DFT results

crystal  case  method  remark  log10 of net reaction events per site per second at 150 °C, disregarding competing reactions  log10 of net reaction events per site per second at 250 °C, disregarding competing reactions  log10 of net reaction events per site per second at 350 °C, disregarding competing reactions
a-SiO$_{2}$ (4.1 OH/nm²)  reaction [C4H9O3P]H* + Hf(OtBu)4 → [C4H9O3P]Hf(OtBu)3* + tBuOH (Hf(OtBu)4 = tetrakis(tert-butoxo)hafnium) at a full inhibitor layer of butylphosphonic acid (bound by BuPO3H2 + OH* → PC4H10O3* + H2O; 3.4 per nm²), 10 Pa gas pressure, 1.45 nm² cell  transition-state theory on ωB97M-V//r2SCAN+rVV10  not checked against measurements; a chelated product may be lower; crowded by its periodic images; from a constrained structure, not a true saddle; one patch of a glass that a learned potential made; the slab has a lower form; the top may be a constrained point on the way into the layer; with estimated vibrations  1.8  -0.2  -1.5